Calculated properties

| compound | space group | method | V/N [Å³/atom] |
|---|---|---|---|
| Sr2LaIr | P3m1, trigonal | r²SCAN | 41 |
| FeCoIr2 | I-4m2, tetragonal | r²SCAN | 13 |